Within SevenNet-0 (machine-learned potential), fluorite CaF₂ is found to have a G_Hill of 34.74 GPa, a Hill-averaged Young's modulus of 90.09 GPa, an elastic stiffness coefficient c11 of 141.9 GPa, an elastic stiffness coefficient c12 of 39.86 GPa, an elastic stiffness coefficient c44 of 26.73 GPa and a Voigt-Reuss-Hill Poisson ratio ν_VRH of 0.297. In the lab, CaF2 (Fm-3m) shows a shear modulus of 42.4 GPa (fluorite, 298 K, Voigt-Reuss-Hill average), a Young's modulus of 111 GPa (polycrystal, conventional grain size), a C11 of 165 GPa (293 K), a C12 of 43.98 GPa (single crystal, 298 K), a C44 of 34.7 GPa (fluorite, single crystal, 293 K, ultrasonic) and a Poisson's ratio of 0.283 (298 K, adiabatic, Hill average of single-crystal elastic constants, ultrasonic).
Y2Ni8GaAl (Cmmm) was studied in PET-OMat-S (machine-learned potential), where its G_Hill equals 68.07 GPa and its Hill-averaged Young's modulus equals 175.8 GPa.
Within PET-OMAD-S (machine-learned potential), Ca6AuIn (C2/m) is found to have a G_Hill of 13.00 GPa and a Hill-averaged Young's modulus of 32.96 GPa.
Within PET-OMAD-S (machine-learned potential), Zn₇CdS₆Te₂ (P3m1, #156) is found to have a G_Hill of 26.48 GPa, a Hill-averaged Young's modulus of 69.79 GPa, an elastic stiffness coefficient c11 of 100.7 GPa, an elastic stiffness coefficient c12 of 47.98 GPa, an elastic stiffness coefficient c13 of 39.58 GPa and an elastic stiffness coefficient c33 of 119.9 GPa.